formula; space group; theory; mean atomic volume [Å³/atom]
AlTiPt2; C2/m; r2SCAN meta-GGA; 15
NpFeMgO6; P-31c; r2SCAN+U; 11
Zn8AuNi2; C2/m; r2SCAN meta-GGA; 13
RhMg2Ba; Cmcm; r2SCAN meta-GGA; 26
RbBaCu2F8; I-4; r2SCAN meta-GGA; 15
Sr2Mg6Al; C2/m; r2SCAN meta-GGA; 28
Pd3MnSr2Ge4; P-4m2; r2SCAN meta-GGA; 20
Co2RuIr2; C2/m; r2SCAN meta-GGA; 13